According to TASK, Ba₂Li₂STeF₂ [P4mm, No. 99] has a median energy of optical transitions of 8.121 eV.
At the rev-vdW-DF2 level, SeO₂ (selenium dioxide) [P4₂/mbc, No. 135] (uniaxial ε_[100] = -3.6%, ε⊥ = 0) shows a median energy of optical transitions of 6.202 eV, a ΔE vs. the undeformed cell of 2.998 meV/atom and a stress along the uniaxial loading direction (positive for tension) of -1.438 GPa.